DFT results

With rev-vdW-DF2, we obtain for monoclinic Ge4HfZr3 (No. 8) (remark: doubtful: it includes the strain energy of another functional's geometry) an enthalpy of mixing ΔH_mix from the Cmcm end members ZrGe and HfGe of 0.173 meV per atom.